First-principles data

Pd2Mg4Ca(001) slab [P4_2/mnm], 4.4 Å thick; DFT (PBEsol) (remark: doubtful); electronic DOS in a window of about ±0.2 eV centered on the Fermi energy 0.470 states/eV per atom
Ru5CrSi4 [P4/mmm]; r2SCAN meta-GGA (remark: not the ground state); electronic DOS in a window of about ±0.2 eV centered on the Fermi energy 0.269 states/eV per atom; largest local magnetic moment (spin contribution) 2.710 Bohr magnetons
Zr2Sc6O(100) slab [C2/m], 17.4 Å thick; HSE06 hybrid DFT; electronic DOS in a window of about ±0.2 eV centered on the Fermi energy 0.727 states/eV per atom
In2AgSr(11-20) slab [R-3m], 7.0 Å thick; optPBE-vdW; electronic DOS in a window of about ±0.2 eV centered on the Fermi energy 0.680 states/eV per atom
MnVZr2Ge2(001) slab [P-4m2], 7.1 Å thick; r2SCAN meta-GGA (remark: doubtful); electronic DOS in a window of about ±0.2 eV centered on the Fermi energy 0.796 states/eV per atom; spin polarization P close to the Fermi level -25.38 %; largest local magnetic moment (spin contribution) 2.956 Bohr magnetons
Ag2LaSrGe2(11-20) slab [P-3m1], 9.1 Å thick; HSE06 hybrid DFT; electronic DOS in a window of about ±0.2 eV centered on the Fermi energy 0.498 states/eV per atom
NiSnBi, (11-20) film, about 8 Å thick (on the ordered crystal's own axes), with Sb for the outermost Sn; DFT (PBEsol) (remark: doubtful); electronic DOS in a window of about ±0.2 eV centered on the Fermi energy 0.452 states/eV per atom
B31 nickel monosilicide(001) slab, 13.8 Å thick; DFT (PBEsol); electronic DOS in a window of about ±0.2 eV centered on the Fermi energy 0.396 states/eV per atom
Y2Sb [P4/nmm]; OFR2; electronic DOS in a window of about ±0.2 eV centered on the Fermi energy 0.792 states/eV per atom
GaPd2Ba [P6_3/mmc]; HSEsol; electronic DOS in a window of about ±0.2 eV centered on the Fermi energy 0.412 states/eV per atom
NiPd2Te2(010) slab [Ibam], 16.9 Å thick; r²SCAN+rVV10; electronic DOS in a window of about ±0.2 eV centered on the Fermi energy 0.532 states/eV per atom
TaPtS2Se2 [Cm], sheet, 1 layer; DFT-LDA; electronic DOS in a window of about ±0.2 eV centered on the Fermi energy 0.654 states/eV per atom